DFT results

When OTi (space group No. 187) is calculated with r²SCAN+U, the states at the Fermi level is 0.015 per eV per atom.

We ran r²SCAN+rVV10 on Bi2Sn2Te5 (space group No. 164) and found that its states at the Fermi level is 0.043 per eV per atom.